GFN1-xTB (tight binding) predicts that ordered Sn0.125Si0.875 (P-43m) (+1% axial strain in the [110] direction) has a volume per atom of 23.1 Å3/atom.
vdW-DF predicts that Sr8Sb4OH2 (I4/mmm) has a volume per atom of 30.4 Å3/atom.
GGA-PBEsol predicts that Ni3Au3Sn2 (R3m) (at 20 GPa) has a volume per atom of 14.1 Å3/atom.
optB88-vdW predicts that CdZnIn4O8 (F-43m) has a volume per atom of 14.0 Å3/atom.